DFT results

hexagonal Ti₄PbSiC₂ (space group P-6m2, No. 187) by MS1 => formation energy -0.70 eV/atom
tetragonal Sc₄SbTe₄ (space group I4/m, No. 87) by vdW-DF-C09 => calculated band gap 0.00 eV
hexagonal TaCrPt₆ (space group P-6m2, No. 187) by HISS => volume 15.2 Å³/atom
MoPt5Cu4 (space group P4/mmm) by SOGGA (remark: doubtful: it includes the strain energy of another functional's geometry) => formation energy -0.18 eV/atom
cubic HfSi₃C₄ (space group P-43m, No. 215), 50% unlike-species pairs, Imm2 ordering by AK13 => mean electronic relative permittivity 8.348, onset of strong absorption (10 per μm) 3.326 eV, reflectance at 589 nm 25.97 %, refractive index at 589 nm 3.078, extinction coefficient at 589 nm 0.000, refractive index at 193 nm 2.916
hexagonal SrPdTl (space group P-62m, No. 189) by DFT (PBEsol) (remark: without LO-TO splitting) => highest zone-center phonon 134 cm-1
C4Cl4S3 (space group P-1), at 3 GPa by HSE06+D3 => calculated band gap 2.87 eV
monoclinic TeAsCl (space group C2/m, No. 12) by evGW0@r2SCAN => calculated smallest direct gap 1.863 eV